Simulation summary

With r²SCAN+rVV10, we obtain for tetragonal SrMn$_{2}$P$_{2}$ (I4/mmm) a density of 4.44 g/cm³, an energy above competing phases of -146 meV/atom and a cohesive energy of 4.19 eV/atom.
Calculations on orthorhombic Re$_{2}$FeCoB$_{2}$ (Pmc2$_{1}$) (no spin) with r²SCAN yield a calculated band gap of 0.00 eV.
With r²SCAN, we obtain for LaIr4B4 (P42/n) a density of 13.39 g/cm³, a cohesive energy of 6.99 eV/atom and a states at Fermi level of 0.25 per eV per atom.
Calculations on chalcopyrite MgSiN$_{2}$ (I$\bar{4}$2d) with GGA-PBE yield a volume of 10.8 Å³ per atom.
With GGA-PBEsol, we obtain for CeNH (F-43m) a net moment of 0.00 μB per atom.
With GGA-PBE, we obtain for Rb2HgO2 (I4/mmm) a density of 5.19 g/cm³, an energy above competing phases of -249 meV/atom and a cohesive energy of 2.64 eV/atom.
With r²SCAN, we obtain for tetragonal Sm$_{2}$Sb$_{2}$AsTe (P4mm) an energy of formation of -1.09 eV per atom.
With GGA-PBE, we obtain for tetragonal CrSe$_{2}$ (I$\bar{4}$2d) a volume of 27.7 Å³ per atom.
Calculations on tetragonal Co$_{3}$P (I$\bar{4}$) with GGA-PBE yield a volume of 10.8 Å³ per atom.
Calculations on orthorhombic Rb$_{2}$TeSe$_{2}$ (Cmc2$_{1}$) with HSE yield a calculated least direct gap of 1.53 eV.
With r²SCAN+rVV10, we obtain for rhombohedral Rb$_{3}$Cu$_{3}$Bi$_{2}$ (R$\bar{3}$m) an energy of formation of -0.13 eV per atom.
With r²SCAN+rVV10, we obtain for monoclinic Li$_{3}$Cr$_{2}$MoO$_{6}$ (C2/m) (remark: the magnetic order is undecided) a largest atomic moment of 2.31 μB, a magnetisation of 0.00 T and a lead of parallel spins over the best other order of -244 meV per magnetic atom.